When tetragonal BAsO₄(100) with a cubic ZnS(110) overlayer is calculated with r2SCAN+rVV10, the separation work is 0.311 J/m2, the minimum distance across the interface d_min is 2.02 Å and the interface dipole (ID) is -0.586 eV.

When chalcopyrite AgInTe₂(110) with a cubic LaZn(110) overlayer is calculated with r2SCAN+rVV10 (remark: this method failed a lab check: work of separation), the separation work is 1.81 J/m2.

When hexagonal MoTe₂(0001) with a rhombohedral Sb₂Te₂Se(0001) overlayer is calculated with r2SCAN+rVV10, the separation work is 0.284 J/m2, the minimum distance across the interface d_min is 3.84 Å and the interface dipole (ID) is -0.00165 eV.

When orthorhombic ThS₂(100) with a tetragonal Ni₃P(100) overlayer is calculated with r2SCAN+rVV10 (remark: this method failed a lab check: work of separation), the separation work is 1.96 J/m2.

We ran r2SCAN+rVV10 on Pnma Ir3Si4(100) on P63/mmc Cr2AlC(0001) and found that its separation work is 4.25 J/m2, its minimum distance across the interface d_min is 2.23 Å and its work function difference (Ir₃Si₄ minus Cr₂AlC) is -0.187 eV.

When tetragonal GeO₂(101) with a monoclinic MgV₂O₆(001) overlayer is calculated with r2SCAN+rVV10, the separation work is 1.34 J/m2, the minimum distance across the interface d_min is 1.85 Å and the interface dipole (ID) is -2.02 eV.

When F-43m LiZnN(110) on F-43m CdSe(110) is calculated with r2SCAN+rVV10, the separation work is 0.930 J/m2, the minimum distance across the interface d_min is 2.22 Å and the interface dipole (ID) is -1.15 eV.

When anti-K2NiF4-type Ca₄Bi₂O(001) with a hexagonal Mg(0001) overlayer is calculated with r2SCAN+rVV10 (remark: this method failed a lab check: work of separation), the separation work is 0.602 J/m2.

When P63/mmc V2GaC(0001) on R3m InGaZnO4(11-20) is calculated with r2SCAN+rVV10 (remark: this method failed a lab check: work of separation), the separation work is 3.31 J/m2.

We ran r2SCAN+rVV10 on I4/mmm In(101) on Pm-3m ScRh3(111) and found that its separation work is 2.84 J/m2, its minimum distance across the interface d_min is 2.72 Å and its work function difference (In minus ScRh₃) is -0.395 eV.

When Cmc21 Rb2Se3(110) on I-42d CuInS2(101) is calculated with r2SCAN+rVV10, the separation work is 0.557 J/m2, the minimum distance across the interface d_min is 2.59 Å and the interface dipole (ID) is -1.44 eV.

We ran r2SCAN+rVV10 on monoclinic HfS₃(001) with a half-Heusler ZrCoBi(110) overlayer and found that its separation work is 1.30 J/m2, its minimum distance across the interface d_min is 2.23 Å and its interface dipole (ID) is -1.15 eV.